Simulation summary

RPBE on r2SCAN geometries run on TaN [P6̄2m], vacancy-assisted rhenium migration, replacing tantalum, with a tantalum-site vacancy as its partner (remark: not checked against measurements; may not be converged with the cell's size) finished: binding energy of the solute–vacancy pair (positive values mean binding) = 0.66 eV
r2SCAN + a Boltzmann size-effect model run on Nb₅B₆ [Cmmm], (001) surface on top, current in-plane and orthogonal to [100], single-crystal, purely diffuse surfaces, a the shorter of the a and b axes (remark: not checked against measurements; its bulk resistivity comes from a calculation that missed its lab check) finished: electrical resistivity as a 5 nm thin film at 295 K = 23.4 μΩ cm, electrical resistivity as a 10 nm thin film at 295 K = 17.8 μΩ cm, electrical resistivity as a 20 nm thin film at 295 K = 14.9 μΩ cm
TASK run on Si on Al's site near the interface of Al2O3 on Si(001), 1.6 Å into the amorphous Al2O3 from interface 2, the lower (001) face of Si against Al2O3, at a site bonded to 4 O (remark: one site in one model; shallow levels aren't counted) finished: charge state of lowest formation energy over the whole Si band gap = 1 e
LAK on r2SCAN geometries run on non-crystalline In–Ga–Zn oxide with [In]:[Ga]:[Zn] = 10:1:1, O atom (bonded to 4 In; to 3 In without the defect; 2.80 Å from the defect) at an O vacancy with one H 2.3 Å away (charge -1; as H on metal; the missing O was bonded to 3 In; the metals nearest to the vacant site are In at 1.5 Å, In at 1.9 Å, In at 2.3 Å, In at 3.1 Å and In at 3.5 Å) (remark: such values missed their lab check; a learned potential made the glass; it may ionize in a larger cell; metals trap two of the electrons, and in HSE06 such forms are almost never as stable as charge +1) finished: ¹⁷O NMR quadrupolar coupling parameter C_Q = 2.78 MHz
ωB97X-D3(BJ) run on vapor-phase conversion of MoO₂Br₂ and SiCl(CH₃)₃ into MoO₂BrCl and SiBr(CH₃)₃ by exchange of ligands finished: ΔS of reaction at 1 bar and 298 K = 6.6 J/(mol K), reaction zero-point energy change ΔE_ZPE = 0.2 kJ mol⁻¹
DFT (r2SCAN) run on amorphous Ni₅₅W₄₅ with one added Ag atom, largest interstitial voids as initial sites, relaxed, arithmetic mean over sites (remark: this method missed its lab check; a learned potential made the glass; other atoms move most in some hops; single hops understate the barrier to diffusion) finished: minimum single-hop barrier = 1.74 eV
ωB97M-V//ωB97X-D3(BJ) run on gas-phase ion-pair formation e⁻ + BMe3(OMe2) → BMe2(OMe2)⁺ + CH3⁻ + e⁻ (remark: not checked against measurements) finished: 0 K thermochemical threshold energy = 8.31 eV
r2SCAN on HSE06 geometries run on rutile GeO₂ [P4₂/mnm], Mo_Ge, charge +1, spin 1/2, about D2h symmetry, nucleus: O with 3 Ge at 1.87 to 1.91 Å, 4.42 Å from the atom with the most spin, mean of 8 alike finished: ¹⁷O quadrupole coupling constant = 7.83 MHz, ∫(ρ↑ − ρ↓) dV over the atom's Voronoi cell = 0.002 electrons
r2SCAN+rVV10 run on otherwise hydrogen-terminated Ge(111) surface, reaction F* + H* → HF(g) (recombinative desorption) at two neighbouring top atoms (Ge-F and Sn-H), slab model with a 1.25 nm² lateral cell (remark: this method missed its lab check on barriers) finished: activation energy barrier (Ea) = 1.56 eV, reverse barrier from the adsorbed products = 0.30 eV, Ea,overall incl. desorption (largest energy increase from any state to a later one) = 1.64 eV
LAK on r2SCAN geometries run on non-crystalline In–Ga–Zn oxide with [In]:[Ga]:[Zn] = 5:1:6, In atom (bonded to 5 O; to 6 O without the defect; 2.66 Å from the defect) at an O vacancy with one H 2.1 Å away (charge -1; as H on metal; the missing O was bonded to 2 In and 2 Zn; the metals nearest to the vacant site are In at 1.4 Å, Zn at 2.2 Å, Zn at 2.6 Å, Zn at 2.7 Å and In at 2.7 Å) (remark: such values missed their lab check, which had only other elements; a learned potential made the glass; the structure isn't a minimum in HSE06; it may ionize in a larger cell; metals trap two of the electrons, and in HSE06 such forms are almost never as stable as charge +1; the sign means little, as η is near 1) finished: ¹¹⁵In NMR quadrupolar coupling parameter C_Q = -210 MHz
r2SCAN+rVV10//rev-vdW-DF2 run on the reaction SiCl3F* → SiCl3* + F* on Co/Si-terminated CoSi2(110) (remark: the same calculation in rev-vdW-DF2 missed its lab check; the path may rise further; only an estimate, as no saddle converged) finished: activation barrier relative to the adsorbed reactant = 0.71 eV, saddle-point energy with respect to the gaseous reactant = 0.23 eV
RPBE on rescaled r2SCAN geometries run on Zr [P6₃/mmc], F trapped at a vacancy, vacancy creation plus F insertion from a F₂ gas reservoir, F–Zr coordination number 5 (remark: not checked against measurements) finished: E_sol (no ZPE) = -1.86 eV, heat of solution with the ZPE correction calculated in r2SCAN = -1.83 eV
r2SCAN+rVV10//rev-vdW-DF2 run on Rh(acac)(CO)₂ adsorbed on Rh(111) precovered with 15.9 Zn per nm², 1.57 nm² cell, acac: acetylacetonate (remark: the same calculation in rev-vdW-DF2 missed its lab check on clean surfaces; the slab's lower magnetic state isn't used) finished: ΔE_ads (negative for stable adsorption) = -1.14 eV
PBEsol (partly with r2SCAN force constants) + T-matrix run on diamond cubic Si [Fd-3m], Nb on Si's site, charge +1, Nb relaxed off the site (remark: not checked against measurements; from a small supercell, whose images affect the defect strongly) finished: lowest phonon scattering resonance frequency (sharp or broad) from phase-shift analysis = 2.8 THz
HISS run on interstitial O near the interfaces of the Si(110)/SiO₂/HfO₂ stack, 4.0 Å into the amorphous HfO2 from interface 3, the second interface of SiO2 with HfO2, bonded to 2 Hf + 1 O at charge 0, bonded to 3 Hf at charge -2, Fermi level at the VBM of Si, against O2 molecules (remark: one site in one model; the defect moves or rebonds away from this site; its depth differs with its charge; not checked against measurements) finished: ΔHf (q = -2) = -2.16 eV
LAK on r2SCAN geometries run on amorphous In-Ga-Zn oxide (In:Ga:Zn = 1:4:1), O atom (bonded to 2 Ga and 2 Zn at 1.87 to 2.33 Å), defect-free, quenched sample 3 (remark: such values missed their lab check; a learned potential made the glass) finished: ¹⁷O NMR quadrupolar coupling parameter C_Q = 4.52 MHz
DFT (r2SCAN) run on amorphous In-Ga-Zn oxide (In:Ga:Zn = 4:2:3), O atom (bonded to 2 In and 1 Zn; 3.05 Å from the defect) at an O vacancy (charge +2; the missing O was bonded to 2 In, 1 Ga and 1 Zn; nearest metals In at 2.1 Å, Zn at 2.3 Å, Ga at 2.5 Å, In at 2.7 Å and In at 3.4 Å) (remark: such values missed their lab check; a learned potential made the glass) finished: ¹⁷O NMR quadrupolar coupling parameter C_Q = 5.49 MHz, asymmetry ηQ of the quadrupole coupling tensor = 0.54
PBEsol on HSE06 geometries run on wurtzite GaN, P_N–P_N pair, charge +1, spin 1/2, about Cs symmetry, nucleus: Ga with 3 N at 1.92 to 1.93 Å and 1 P at 2.23 Å, 2.23 Å from the atom with the most spin, mean of 2 alike (remark: this charge is never the stable one) finished: ⁶⁹Ga nuclear quadrupole coupling eQV_zz/h = 8.78 MHz, ∫(ρ↑ − ρ↓) dV over the atom's Voronoi cell = 0.002 electrons
ωB97M-V/SMD//B3LYP-D4 run on the aqueous cleavage of the Si-O bond of Si(OH)2-O in the ring Si(OH)2O(Si(OH)2O) (a cluster model of strained SiO2) by HF with H3O⁺, 3 further explicit waters, etchant at 1 mol/L, its parts already together, associative path (remark: this method missed its lab check) finished: ΔE_elec of the intermediate (adduct) vs. separated reactants = -81.8 kJ mol⁻¹
DFT (PBEsol) run on 5-atom zinc cluster on the (111) surface of iridium, lowest-energy structure found, unreacted with the surface (remark: the same calculation in r2SCAN+rVV10 missed its lab check; a larger cell may hold a lower, longer shape) finished: detachment energy of one atom to an isolated adatom = 0.34 eV
DFT (r2SCAN) run on V_Si near the SiO₂/Si₀.₇₅Ge₀.₂₅(110) interface (Si₀.₇₅Ge₀.₂₅ pseudomorphic to Si), d_int = 6.7 Å in Si₀.₇₅Ge₀.₂₅ (interface #1), 1NN shell: 2 Ge, 2 Si (remark: one site in one model; one charge is only metastable; the same calculation in HSE06 missed its lab check) finished: thermodynamic charge-state transition energy (+1/0) from the valence band top of Si₀.₇₅Ge₀.₂₅ = -0.37 eV, thermodynamic charge-state transition energy (-1/-2) from the valence band top of Si₀.₇₅Ge₀.₂₅ = 0.62 eV, thermodynamic charge-state transition energy (-2/-3) from the valence band top of Si₀.₇₅Ge₀.₂₅ = 1.02 eV
hybrid DFT (HSE06) run on cubic diamond (C), Tc_C, charge +1, spin 1, about Td symmetry, nucleus: C with 4 C at 1.53 to 1.55 Å, 4.39 Å from the atom with the most spin, mean of 12 alike finished: principal ¹³C hyperfine coupling constant of smallest magnitude = 0.00 MHz, ¹³C hyperfine tensor eigenvalue with the second-largest absolute value = 0.03 MHz, largest-magnitude principal component of the carbon-13 HFC tensor = 0.68 MHz, core-polarization contribution to the ¹³C isotropic hyperfine coupling constant = 0.01 MHz
HSE06 on r2SCAN+rVV10 geometries run on wurtzite ZnO with Li on 4.17% of the cation sites and Sc on 4.17% of the cation sites, stress-free, one quasi-random Zn44Li2Sc2O48 cell, uniform polarization reversal through the layered hexagonal structure (remark: not checked against measurements) finished: energy barrier for polarization reversal = 101.9 meV per formula unit
HSE06 on r2SCAN geometries run on ZnTe [F4̄3m], Cd on Zn's site at the Zn core of the 30° Shockley partial, Burgers vector 1/6⟨112⟩, line along ⟨110⟩, glide plane (111), core structure: glide set, unreconstructed, one defect per 17.3 Å of line (remark: the same calculation in r2SCAN missed its lab check in Si) finished: binding energy to the dislocation (positive = attractive) at a Fermi level 0.5 eV above the VBM = 0.10 eV, binding energy to the dislocation (positive = attractive) at a Fermi level 1.39 eV above the VBM = 0.13 eV